At the r2SCAN meta-GGA level, Pb3Si (No. 115) shows a volume of 35.9 Å³ per atom.